Computed values

* antiperovskite Sc3SnC: DFT (r2SCAN) volume 18 Å^3/atom
* tetragonal Zr4Ru5Al in #123: DFT (r2SCAN) ρ × λ (worst axis) 33.2 ×10⁻¹⁶ Ω m²